Formula	Space group	Functional	Result	lab value
NaAlSbH	R-3m	DFT (r2SCAN)	r2SCAN gap without the coupling 1.93 eV	-
gamma-YPS	-	DFT (r2SCAN)	shear modulus 66.2 GPa; Young's modulus 172 GPa; Poisson ratio 0.30; density 4.05 g/cm³; hydrostatic bulk modulus 142 GPa; universal anisotropy index 1.1	shear modulus 61 GPa (γ, ceramic), Young's modulus 155 GPa (γ, ceramic), Poisson's ratio 0.27 (γ, ceramic), density 4.04 g/cm³ (γ, theoretical (X-ray) density), bulk modulus 112 GPa (γ, ceramic)
RbC2O2	C2/m, #12	r²SCAN shifted to the HSE06 gap	refractive index at 589 nm (at 43° from c) 1.45; refractive index at 589 nm (at 40° from a) 1.89; refractive index at 589 nm (along b) 1.90	-
Ru4MnTa5	P4/mmm, #123	DFT (r2SCAN)	states at the Fermi level 0.77 per eV per atom	-
Ti8MgO16	P1, #1	r²SCAN+U	nearest neighbours (Ti–O) 1.80 Å; nearest neighbours (Mg–O) 1.91 Å	-
CaBa2O2I2	I4/mmm, #139	r²SCAN+rVV10 shifted to the HSE06 gap	onset of direct absorption at 1 per μm 5.05 eV; calculated onset above band gap 0.65 eV; onset of direct absorption at 10 per μm 5.74 eV; direct absorption at 589 nm 0.00 per μm; efficiency of an ideal solar cell 0.5 μm thick by direct absorption 0.0 %	-
BeRu2W	Fm-3m, #225	DFT (r2SCAN)	formation energy -0.24 eV per atom	-
GaCoY2	P21/m, #11	DFT (r2SCAN)	bulk modulus 64 GPa	-
AgBa2O	P21/c, #14	r²SCAN+rVV10	nearest neighbours (Ba–O) 2.45 Å; nearest neighbours (Ag–Ag) 2.88 Å	-
Mg2BaSb2	Pnma, #62	r²SCAN+rVV10	electrons per atom (filled shells, Ba 5p) 6.0; band centre from the valence band top (filled shells, Ba 5p) -13.77 eV; electrons per atom (filled shells, Sb 5s) 1.8; band centre from the valence band top (filled shells, Sb 5s) -8.75 eV; electrons per atom (filled shells, Sb 5p) 5.0; band centre from the valence band top (filled shells, Sb 5p) -1.80 eV	-
Rb2KCdCl5	Immm	r²SCAN+rVV10	electron density of states mass 0.49 m_e; effective density of conduction states at 300 K 8.7e+18 per cm³; distance to the next conduction band 1.22 eV; hole mass 1.7 m_e; hole density of states mass 6.5 m_e; effective density of valence states at 300 K 4.1e+20 per cm³	-
V8BaO16	P-1, #2	r²SCAN+U	electrons per atom (filled shells, Ba 5p) 5.9; band centre from the valence band top (filled shells, Ba 5p) -12.49 eV; electrons per atom (filled shells, V 3d) 2.9; band centre from the valence band top (filled shells, V 3d) -3.78 eV; electrons per atom (filled shells, O 2p) 4.9; band centre from the valence band top (filled shells, O 2p) -4.49 eV	-
C3HAg2N3O3	C2/c, #15	r²SCAN+rVV10	hole mass (along c) 1.1 m_e; hole mass (normal to the bc plane) 4.4 m_e; hole mass (along b) 12 m_e	-
C14H19NO5	P1, #1	r²SCAN+rVV10	mean Bader charge (C) 0.40 e; mean Bader charge (H) 0.08 e; mean Bader charge (O) -1.19 e; mean Bader charge (N) -1.20 e	-
In3ZrSc2	P4/mmm, #123	DFT (r2SCAN)	mean interband ε2 from 800 to 2500 nm 24	-
UAl2Ba3O8	P-3m1, #164	r²SCAN+U	effective density of valence states at 300 K 2.5e+20 per cm³; distance to the next valence band of its spin 0.30 eV; distance to the valence top of the other spin 2.00 eV	-
In3AuPd2Y3	P-62m, #189	DFT (r2SCAN)	formation energy -0.87 eV per atom	-
cubic NaTaO3	Pm-3m	DFT (r2SCAN)	cohesive energy with spin-orbit coupling 6.29 eV/atom	-
RhNi2Sr2	Immm, #71	DFT (r2SCAN)	states at the Fermi level per eV per atom of its element (Sr 4d) 0.20; states at the Fermi level per eV per atom of its element (Ni 3d) 0.50; states at the Fermi level per eV per atom of its element (Rh 4d) 0.63	-
AgPtPdY	Pmmm, #47	DFT (r2SCAN)	elastic constant (C44) 53.0 GPa; elastic constant (C55) 38.5 GPa; elastic constant (C66) 79.2 GPa	-
dibismuth trisulfate (Bi2(SO4)3)	P21/c, #14	DFT (r2SCAN)	calculated least direct gap slope with log volume -0.04 eV; hydrostatic bulk modulus 22.5 GPa	-
kirchhoffite (CsSi2BO6)	-	r²SCAN + SOC	valence spin splitting 0.00 meV; valence spin splitting coefficient α 0.00 eV Å; conduction spin splitting 0.00 meV; conduction spin splitting coefficient α 0.00 eV Å	-
Ga2ZnMg6	C2/m, #12	DFT (r2SCAN)	mean Bader basin volume (Mg) 9.6 Å³; mean Bader basin volume (Zn) 30.2 Å³; mean Bader basin volume (Ga) 42.1 Å³	-
La6Sb2AsSe3	C2/m, #12	r²SCAN+rVV10	colour CIELAB (L*) 60; colour CIELAB (a*) -4; colour CIELAB (b*) -1; colour CIELAB (C*) 4	-
MnTi5Sb2	I4/mcm, #140	DFT (r2SCAN)	log moment slope with log volume 2.90; hydrostatic bulk modulus 112 GPa	-
cadmium germanium diphosphide chalcopyrite	-	DFT (r2SCAN)	field gradient Vzz (P) -7.18 ×10²¹ V/m²; field gradient's asymmetry (P) 0.81	-
PbPtTh	F-43m, #216	DFT (r2SCAN)	volume 26.9 Å³ per atom	-
RhYTe	F-43m, #216	DFT (r2SCAN)	bulk over shear modulus 2.16; longitudinal sound speed 4.71 km/s; transverse sound speed 2.52 km/s; mean sound speed 2.81 km/s; Debye temperature 295 K; minimum lattice thermal conductivity 0.67 W/(m K)	-
W7MoSe16	P-6m2	r²SCAN+rVV10	field gradient Vzz (Mo) -6.54 ×10²¹ V/m²; field gradient's asymmetry (Mo) 0.00; quadrupole coupling size (Mo) 3.48 MHz; highest NQR line (Mo) 1.04 MHz	-
Ir2LaP	P6222, #180	DFT (r2SCAN)	mean Bader basin volume (La) 20.2 Å³; mean Bader basin volume (Ir) 19.9 Å³; mean Bader basin volume (P) 15.3 Å³	-
CdSbAsO6	P-31c, #163	DFT (r2SCAN)	volume 11.9 Å³ per atom	-
InRh2Si	P4/mmm, #123	DFT (r2SCAN)	unscreened plasma energy of free electrons 5.24 eV; least unscreened plasma energy over polarisations 4.83 eV; lowest plasmon 18.76 eV; sunlight absorbed by an opaque piece 47 %; daylight through a 10 nm film 26 %; width of hyperbolic range 0.00 eV	-